triclinic C<sub>9</sub>H<sub>6</sub>AuClN<sub>3</sub>PS<sub>3</sub> (space group P-1), external pressure of 6 GPa by HISS (remark: doubtful) -> conduction-band effective mass 3.24 m0